With r2SCAN+U+rVV10, we obtain for Cs4Mn3SnBr12 (Im-3m) an EFG tensor eigenvalue V_zz for Cs of 1.66 ×10²¹ V/m², a (V_xx − V_yy)/V_zz at the Cs site of 0.00, a modulus of the cesium nuclear quadrupole coupling e²Qq/h of 0.138 MHz, a highest Cs NQR frequency of 0.030 MHz, an EFG tensor eigenvalue V_zz for Mn of -2.22 ×10²¹ V/m² and a (V_xx − V_yy)/V_zz at the Mn site of 0.00.
Calculations on CrRb2Se3 (Cmcm) with r2SCAN+rVV10 yield a ⟨V_Bader⟩(Rb) of 28.5 Å³, a ⟨V_Bader⟩(Cr) of 11.3 Å³ and a ⟨V_Bader⟩(Se) of 37.7 Å³.
Calculations on Ti4La3O12 (Pnma) with r2SCAN+U yield a computed E_g (direct) of 0.21 eV.
With r²SCAN, we obtain for Ga2Mg6Ba (P4/mmm) a Bader partial charge averaged over Ba sites of 1.15 e, a Bader partial charge averaged over Mg sites of 0.54 e and a Bader partial charge averaged over Ga sites of -2.20 e.
Calculations on NdSb5O12 (R-3m) with HSE06 (remark: 4f levels left out) yield a computed VBM–CBM gap of 4.69 eV.
With r2SCAN+rVV10, we obtain for HgTl3Na3Br8 (R-3m) a VB1–VB2 splitting of 0.37 eV.
Calculations on RhNi6Fe (P-6m2) with r²SCAN yield a ρλ figure of merit along the worst transport axis of 9.66 ×10⁻¹⁶ Ω m² and a charge-current spin polarization P_j of 64 %.
With r²SCAN, we obtain for AgPd5As (P4/mmm) an electronic DOS at the Fermi energy of 0.38 per eV per atom.